Calculations on the reaction Ti(N(CH3)2)3(Cp)* → Ti(N(CH3)2)2(Cp)* + N(CH3)2* on Si-terminated C54-TiSi2(111) precovered with 3.3 N(CH3)2 per nm² (slab cell with a surface area of 1.82 nm²) with harmonic transition-state theory on optB88-vdW//rev-vdW-DF2 (remark: the same calculation in rev-vdW-DF2 missed its lab check on clean surfaces' barriers; may be too fast, as any rise to the separated fragments isn't counted) yield a log10 of the forward rate constant in s⁻¹ at 200 °C of -8.1, a log10 of the forward rate constant in s⁻¹ at 300 °C of -4.8, a log10 of the forward rate constant in s⁻¹ at 400 °C of -2.5 and a log10 of the reactive sticking coefficient at 300 °C, neglecting site blocking by the layer of -15.3.
With harmonic transition-state theory on rev-vdW-DF2, we obtain for the decomposition of surface-bound SiHF2 to surface-bound SiHF and fluorine adatom on Rh(100) (remark: this method missed its lab check on barriers; only an estimate, as no saddle converged; a reactant or product has no intact minimum; further bonds break past the saddle) a log10 of the forward rate constant in s⁻¹ at 200 °C of 11.8, a log10 of the forward rate constant in s⁻¹ at 300 °C of 11.8 and a log10 of the forward rate constant in s⁻¹ at 400 °C of 11.9.
Calculations on the reaction Ir(C2H4)2(acac)* → Ir(CH3C(O)CC(CH3)O)(C2H4)2* + H* on Ir(211) precovered with 7.7 O per nm² (1.82 nm² cell, acac: acetylacetonate) with harmonic transition-state theory on RPBE//rev-vdW-DF2 (remark: may be too fast, as any rise to the separated fragments isn't counted; the reactant is unbound in this method, so this means little) yield a log10 of the forward rate constant in s⁻¹ at 200 °C of -12.3, a log10 of the forward rate constant in s⁻¹ at 300 °C of -8.1 and a log10 of the forward rate constant in s⁻¹ at 400 °C of -5.1.
Calculations on the elementary step NH3(ads) + Br(ads) → NH2(ads) + HBr(ads) on the Si-terminated (110) surface of Mo5Si3 with harmonic transition-state theory on r²SCAN+rVV10//rev-vdW-DF2 (remark: the same calculation in rev-vdW-DF2 missed its lab check on barriers) yield a log10 of the forward rate coefficient in s⁻¹ per surface site at 200 °C, for unit coverages of the reactants of -4.3, a log10 of the forward rate coefficient in s⁻¹ per surface site at 300 °C, for unit coverages of the reactants of -1.4, a log10 of the forward rate coefficient in s⁻¹ per surface site at 400 °C, for unit coverages of the reactants of 0.7 and a log10 kb (s⁻¹ per site, unit coverages) at 300 °C of 8.4.
Calculations on HfBr* -> Hf* + Br* on Hf/N-terminated HfN (100) with harmonic transition-state theory on RPBE//rev-vdW-DF2 yield a log10 of the forward rate constant in s⁻¹ at 200 °C of 5.5, a log10 of the forward rate constant in s⁻¹ at 300 °C of 6.7, a log10 of the forward rate constant in s⁻¹ at 400 °C of 7.6 and a log10 kb (s⁻¹ per site, unit coverages) at 300 °C of 10.4.
With harmonic transition-state theory on RPBE//rev-vdW-DF2, we obtain for Ta(CH3O)5(NH)* → Ta(CH3O)4(NH)* + CH3O* on the N-terminated ε-TaN(10-11) surface a log10 of the forward rate constant in s⁻¹ at 200 °C of 12.4, a log10 of the forward rate constant in s⁻¹ at 300 °C of 12.5, a log10 of the forward rate constant in s⁻¹ at 400 °C of 12.5 and a log10 kb (s⁻¹ per site, unit coverages) at 300 °C of 2.3.
Calculations on the reaction SiH(CH3)3* → SiH(CH3)2* + CH3* on Mo(110) precovered with 4.5 N(CH3)2 per nm² (1.12 nm² cell) with harmonic transition-state theory on r²SCAN+rVV10//rev-vdW-DF2 (remark: the same calculation in rev-vdW-DF2 missed its lab check on clean surfaces' barriers; the layer rearranges into a higher form than its reference, and a lower one may exist; the barrier may be too low, as DFT didn't follow the whole path; may be too fast, as any rise to the separated fragments isn't counted) yield a log10 of the forward rate constant in s⁻¹ at 200 °C of -8.9, a log10 of the forward rate constant in s⁻¹ at 300 °C of -5.2, a log10 of the forward rate constant in s⁻¹ at 400 °C of -2.7 and a log10 of the reactive sticking coefficient at 300 °C, neglecting site blocking by the layer of -18.0.
Calculations on decomposition of surface-bound Ru(OH) to Ru* and OH* on Al/Ru-terminated RuAl (110) with harmonic transition-state theory on RPBE//rev-vdW-DF2 yield a log10 of the forward rate constant in s⁻¹ at 200 °C of 3.7, a log10 of the forward rate constant in s⁻¹ at 300 °C of 5.1, a log10 of the forward rate constant in s⁻¹ at 400 °C of 6.1 and a log10 kb (s⁻¹ per site, unit coverages) at 300 °C of 9.4.